Compound & Symmetry & System & Method & Remark & Result \\
\hline
gaseous SiF3O & - & name: trifluorosiloxy radical & B2GP-PLYP-D3(BJ)//ωB97X-D3(BJ) & - & adiabatic ionization energy 12.61 eV \\
gamma-TiAl & #123 & averaged over orientations, single crystal with fully diffuse surfaces & r2SCAN + a Boltzmann size-effect model & not checked against measurements; its bulk resistivity comes from a calculation that missed its lab check & square-wire resistivity at 295 K (5 nm wide) 36.5 μΩ cm; square-wire resistivity at 295 K (10 nm wide) 26.8 μΩ cm; square-wire resistivity at 295 K (20 nm wide) 21.9 μΩ cm; square-wire resistivity at 295 K (50 nm wide) 19.1 μΩ cm \\
dissociation of gaseous BaI into Ba and I atoms & - & - & CCSD(T)//ωB97X-D3(BJ) & not checked against measurements; the neutral has a lower form & bond dissociation energy at 0 K 3.09 eV \\
a-InGaZnO4 (cooling rate 270 K/ps) & - & O atom (bonded to 2 In and 2 Zn; 2.84 Å from the defect) at an O vacancy (charge +2; the missing O was bonded to 2 Ga and 1 Zn; nearest metals Ga at 2.1 Å, Ga at 2.7 Å, Zn at 2.7 Å, Ga at 3.4 Å and Zn at 3.9 Å) & HSE06 on r2SCAN geometries & such values missed their lab check; a learned potential made the glass & quadrupole coupling C_Q of ¹⁷O 2.52 MHz \\
gas-phase reaction MoF(OH)4 → MoF(OH)3 + OH & - & - & ωB97M-V//PBE0-D3(BJ) & not checked against measurements & bond dissociation enthalpy at 298 K 330.4 kJ/mol; Gibbs energy of reaction at 298 K and 1 bar 283 kJ/mol; Gibbs energy of reaction at 500 K and 1 bar 251 kJ/mol; Gibbs energy of reaction at 700 K and 1 bar 220 kJ/mol \\
one Zn adatom on unsupported graphene with a double vacancy whose 4 dangling bonds are each capped by one H & - & - & HSE06+rVV10 on r2SCAN+rVV10 geometries & not checked against measurements & barrier to pass through the sheet from where it lands 2.76 eV \\
amorphous SiO2 with 4.1 OH per nm² & - & B2H6 adsorbed, 1.45 nm² cell, gas at 10 Pa & transition-state theory on HSE06-D3(BJ)//r2SCAN+rVV10 & not checked against measurements; one patch of a glass that a learned potential made; the slab has a lower form & log10 of the equilibrium fractional coverage by the intact molecule, ignoring reactions (250 °C) -6.7 \\
polar orthorhombic HfO2 with Zr substituting for 25% of the cations & - & stress-free, one quasi-random Hf24Zr8O64 cell, uniform polarization reversal with the polar and spacer layers swapping roles & r2SCAN+rVV10 & not checked against measurements; another path to the same state is lower & switching barrier 95.2 meV per formula unit \\